First-principles data

MACE-MPA-0 (machine-learned potential) predicts that a neutral missing In atom (4-fold site) in tetragonal BaIn2PdPt (No. 129) (30-atom cell, chemical potentials of the pure elements) has an E_f of 1.60 eV. DFT-PBEsol predicts that a thin film exposing the (110) face of HoPO4 (holmium orthophosphate) (t ≈ 10 Å, outermost O atoms replaced with S) has a WF of 5.73 eV. DFT (LDA) gives Co-site Ni in Heusler Co2GaMn (1-in-16 replacement) (remark: doubtful: it includes the strain energy of another functional's geometry) a substitutional energy of 0.00 eV. DFT-PBEsol gives O-site P (next to 2 Pt and 1 Ti) in tetragonal O4PtTi (No. 109) (1-in-24 replacement) (remark: doubtful: the moment doesn't fit the electron count, so bands are partly filled on this k-mesh) a computed largest E_g near the Fermi energy of 0.482 eV and a computed electronic gap between occupied and empty levels of 0.000 eV. DFT-HSE06 gives ZrCuGa (P-6m2) (remark: doubtful: it includes the strain energy of another functional's geometry) an enthalpy of formation of -0.50 eV per atom. DFT-r2SCAN gives orthorhombic C2CoFe3Mn2Sc2 (No. 69) (remark: doubtful) a magnetic moment of 1.03 μ_B/atom. HISS gives a thin film exposing the (110) face of CuIrTi4 (t ≈ 8 Å, outermost Cu atoms replaced with Au) an electronic density of states near the Fermi level (within about 0.2 eV) of 0.361 states/eV per atom, an electron spin polarization in an energy window around E_F of -18.41 % and a largest atomic spin magnetic moment of 1.192 μ_B. SCAN+rVV10 gives a (110) film of RhPdZnGa (about 8 Å thick) (remark: doubtful) an electronic density of states near the Fermi level (within about 0.2 eV) of 0.360 states/eV per atom. DFT-r2SCAN predicts that the hexagonal N4Nb2TaV(11-20) surface (No. 187) (t_film = 5.8 Å) (remark: doubtful) has a magnetic moment of 0.03 μ_B/atom. DFT-PBEsol predicts that a (100) film of PdNi4 (about 7 Å thick ({211} on the underlying cubic axes), with Pt for the outermost Ni) has an average nearest-neighbour interatomic distance of 2.445 Å, a geometric thickness (center to center of the outermost atoms) of 6.573 Å and a separation between a replacement atom and the closest atom in the rest of the thin film of 2.456 Å. BEEF-vdW gives monoclinic Ag5BiSc6 (No. 12) an electronic density of states near the Fermi level (within about 0.4 eV) of 1.093 states/eV per atom. rVV10 gives a sheet of SnI2 (C2/m) (1 layer) an energy of cleavage of 0.23 J/m^2. LAK predicts that Mg substituting for Ge in chalcopyrite CdGeAs2 (I-42d) (1 in 8) (remark: doubtful: it includes the strain energy of another functional's geometry) has a substitutional energy of 0.55 eV. DFT-r2SCAN predicts that Br substituting for B (3-fold site) in Ta3B4 (Immm) (1 in 20) has a substitutional energy of 11.15 eV. DFT-r2SCAN predicts that the (100) surface of Ba2CuO3 (Immm) (5.6 Å film) has an average nearest-neighbour interatomic distance of 2.120 Å, a distance between the top and bottom atomic planes of the slab of 3.876 Å and a shortest interatomic contact of 1.966 Å. r2SCAN+D3(BJ) gives Sn-site Na in rutile stannic oxide (with 6.25% sodium) a net magnetic moment of the simulation cell (spin only) of 3 μ_B and a largest atomic spin magnetic moment of 0.483 μ_B.